Relaxed structures from a DFT study of the gas-phase protolysis Ta(NH2)Br4 + NH3 → Ta(NH2)2Br3 + HBr

They can include metastable forms and fragments. Learned potentials proposed many of the starting structures.

A free molecule (4 Br, 2 H, 1 N and 1 Ta atoms, singlet), relaxed in ωB97X-D3(BJ):
8
pbc="F F F"
Ta 0.455 0.091 -0.403
Br -0.239 2.462 -0.362
Br 2.683 0.637 0.399
Br 0.009 -0.094 -2.785
Br 0.874 -2.335 -0.202
N -0.985 -0.199 0.874
H -1.584 0.54 1.214
H -1.211 -1.102 1.265

The reactants' complex (4 Br, 5 H, 2 N and 1 Ta atoms, singlet), relaxed in ωB97X-D3(BJ):
12
pbc="F F F"
Ta -0.273 0.008 0.279
Br -0.859 2.23 -0.653
Br 1.729 1.019 1.409
Br -1.649 -1.09 -1.51
Br 0.451 -2.231 1.058
N -1.594 0.173 1.691
H -1.759 -0.531 2.399
H -2.199 0.974 1.818
N 1.349 -0.123 -1.436
H 1.818 0.772 -1.539
H 2.054 -0.813 -1.192
H 0.932 -0.387 -2.324

An intermediate (4 Br, 5 H, 2 N and 1 Ta atoms, singlet), relaxed in ωB97X-D3(BJ):
12
pbc="F F F"
Ta 0.082 0.821 -0.813
Br -0.402 2.873 0.447
Br 2.221 -0.098 -1.509
Br -0.501 1.827 -2.946
Br -0.292 -2.888 0.989
N -1.261 -0.466 -0.686
H -2.199 -0.488 -1.069
H -1.025 -1.386 -0.154
N 0.777 0.078 1.187
H 1.761 0.23 1.389
H 0.236 0.466 1.957
H 0.603 -0.968 1.209
